First-principles data

Fe₈Rh (space group No. 139) was studied in r²SCAN, where its average volume per atom equals 12.2 Å³/atom.
Within HSE06, MoAs₁₄O₂₄ (space group No. 1) is found to have an average volume per atom of 19.5 Å³/atom.